Simulation summary

| compound | space group | system | theory | remark | result |
|---|---|---|---|---|---|
| 1T-SiTe2 | - | - | r2SCAN+D3(BJ) | - | lattice parameter along the a axis 3.779 Å; cell length c 6.744 Å |
| Ta4VMo | - | (110)-oriented film, thickness ≈ 9 Å, Cr substituted for the outermost V | DFT (r2SCAN) | - | computed band gap 0.00 eV |
| Pb7S3Se4 | Cm | Te substituting for Se (site 1 of 4), 1 in 12 | r2SCAN+rVV10 | doubtful: it includes the strain energy of another functional's geometry | substitution energy E_sub 0.55 eV |
| Sc4InSnC2 | P-6m2 | Ta_Sc (site 1 of 2), 1-in-16 replacement | DFT-PBEsol | doubtful | substitution energy E_sub -0.12 eV |
| (101)-oriented Ca3Ga2O6 surface | I4/mmm | 3.7 Å thick | PET-OMAD-S (machine-learned potential) | - | E_surf 0.85 J m-2 |
| (100)-oriented tetragonal Heusler FeRh2Sn surface | - | 4.1 Å thick | DFT-PBEsol | - | computed band gap 0.00 eV |
| (101)-oriented Mn2FeB2 surface | P4/mbm | 6.4 Å thick | HISS | doubtful: it includes the strain energy of another functional's geometry | E_surf 2.56 J m-2 |
| Pt2PdSi4 | R-3m | - | HISS | - | near-Fermi-level density of states (DOS, window half-width ≈ 0.2 eV) 0.242 states/eV per atom |